Computed values

compound  space group  case  theory  directionally averaged hole effective mass (harmonic mean) [m_0]  VRH shear modulus G [GPa]  polycrystalline Young's modulus (Hill) [GPa]  single-crystal elastic constant C11 [GPa]  single-crystal elastic constant C12 [GPa]
SnAl₂Te  I4̄2d, No. 122  in the Al₂SnSe lattice  PBEsol  0.222  22.50  61.35  92.46  67.47